DFT results

| Crystal | Space group | Functional | Magnetic moment [μB per atom] |
|---|---|---|---|
| Ti2TaC3 | P-3m1 | r2SCAN | 0.00 |